DFT results

rev-vdW-DF2 predicts that OH* → H* + O* on Ru(10$\bar{1}$5) has an O-H bond length in the transition state (breaking bond) of 1.42 Å, a magnitude of the imaginary vibrational wavenumber at the saddle point, slab kept rigid of 1323 1/cm, a net Bader charge of the adsorbate at the transition state of -0.75 e and a zero-point energy correction to the forward activation energy of -0.21 eV. HSE06 on r²SCAN geometries gives an In atom (bonded to 5 O and 1 H; to 6 O without the defect; 2.29 Å from the defect) at an O vacancy holding one H (charge +1; as H on metal; the missing O was bonded to 3 In and 1 Zn; nearest metals In at 1.9 Å, In at 2.2 Å, In at 2.3 Å, Ga at 3.5 Å and Zn at 3.5 Å) in amorphous InGaZnO_x (In/Ga/Zn molar ratio 2/1/1) (remark: such values missed their lab check, which had only other elements; a learned potential made the glass; includes a lasting rearrangement of the glass) a C_Q(¹¹⁵In) of 294 MHz. rev-vdW-DF2//r²SCAN+rVV10 gives adsorbed SiH$_{4}$ on a fluorinated monoclinic ZrO$_{2}$ ($\bar{1}$11) surface carrying 18.0 F atoms per nm² (intact molecule, surface coverage 0.75 nm^-2) (remark: not checked against measurements; the surface is metastable, as it has a lower form) an energy of adsorption, negative when adsorption is favorable of -0.23 eV. r²SCAN with semicore states gives an O atom (bonded to 1 In and 3 Zn at 1.93 to 2.12 Å) in amorphous In-Zn mixed oxide with a molar In-to-Zn ratio of 1:5 (undefected host, quenched structure no. 2) (remark: such values missed their lab check; a learned potential made the glass) a ¹⁷O C_Q of -1.23 MHz. transition-state theory on rev-vdW-DF2//r²SCAN+rVV10 predicts that the reaction RuCp2 → C10H9Ru* + H* (by C-H scission; RuCp2 = bis(cyclopentadienyl)ruthenium) at a full inhibitor layer of acetylacetone (enol) (bound by Hacac → C5H7O2* + ½ H2; 2.7 per nm²), less one molecule per cell, on clean Cu(111) (1.48 nm² surface unit cell, gas-phase pressure of 10 Pa) (remark: not checked against measurements; assumes that the H is carried off; the inhibitors move aside, over an unknown barrier; with estimated vibrations) has a log10 of the site-normalized net reaction rate in s⁻¹ at 150 °C, with competing channels neglected of -6.4, a log10 of the site-normalized net reaction rate in s⁻¹ at 250 °C, with competing channels neglected of -5.1 and a log10 of the site-normalized net reaction rate in s⁻¹ at 350 °C, with competing channels neglected of -4.2. HSE06 (relaxed in HSE06) gives interstitial Cl in amorphous In2O3 (at a site where it rests at charge -1 as a chloride ion, with Cl bonded to In at 2.52 Å, In at 2.68 Å, In at 2.81 Å, Fermi level at the conduction band minimum, against ½Cl2) (remark: a learned potential made the glass; not checked against measurements; one site in one model; includes a lasting rearrangement of the glass) a ΔE$_{f}$ (charge -1) of 0.17 eV. GGA-PBEsol predicts that Si on Mo's site at the 1/2⟨111⟩ screw dislocation in Mo (space group Im-3m) (Burgers vector 1/2⟨111⟩, line along ⟨111⟩, one defect per 8.1 Å of line) (remark: the same calculation in r2SCAN missed its lab check in other metals) has an E$_{b}$ to the dislocation, positive if attractive of 0.54 eV. DD-PBE0 on HSE06 geometries predicts that the chromium interstitial paired with a substitutional carbon impurity in diamond cubic elemental silicon (space group Fd$\bar{3}$m, cubic) (charge 0, spin 2, about Cs symmetry, nucleus: Si with 1 C at 1.91 Å and 3 Si at 2.37 to 2.42 Å, 3.8 Å from the atom with the most spin) (remark: the isotropic part lacks core polarization) has a ²⁹Si Fermi contact term of -9.10 MHz and a ²⁹Si anisotropic hyperfine parameter b (with A∥ = a + 2b) of -0.71 MHz. PBEsol on r²SCAN+rVV10 geometries gives an Y_Hf–V_O pair at the 180° domain wall lying in the (100) plane of the polar o-phase (Pca2₁) of HfO$_{2}$ (with the tetragonal pattern reversed and the polar layers in register, charge +1, defect at (0, 0, 0) and (-0.25, -0.25, 0.25) of the non-polar parent's cell, 3-fold O site, one defect per 51 Å² of wall, wall moving with oxygen crossing the cation plane) (remark: not checked against measurements) an intrinsic domain-wall motion barrier (no defect) for the same wall area of 0.103 eV. r²SCAN+rVV10 predicts that the reaction AsH3(g) → AsH2* + H* (dissociative adsorption) at the two atoms of one dimer (bare Ge and bare Ge) on clean Si(001)-2×1, with its top three layers of Ge (2.36 nm² cell) has an As–Ge distance for the bond formed in the reaction, in the product of 2.44 Å and a H–Ge distance for the bond formed in the reaction, in the product of 1.54 Å. r²SCAN predicts that the oxygen interstitial in Al1 Ir1 (space group Pm$\bar{3}$m, cubic) (O incorporated from H$_{2}$O with loss of H$_{2}$, at its preferred site coordinated to 2 Al and 2 Ir) (remark: not checked against measurements; the real crystal is probably full of vacancies, unlike this ideal one) has a solution energy E$_{sol}$ excluding zero-point energy of 3.56 eV and a solution energy E$_{sol}$ including zero-point energy of 3.36 eV. r²SCAN gives substitutional palladium on the silicon site in low quartz (silicon(IV) oxide) (overall spin moment 1 μB when the defect charge is +1, 2 μB when it is 0) (remark: the spin is unsure; a lower state was found; this method missed its lab check) a trap level E$_{t}$ − E$_{v}$ (+1/0) of 0.43 eV and a trap depth E$_{c}$ − E$_{t}$ (+1/0) of 6.18 eV.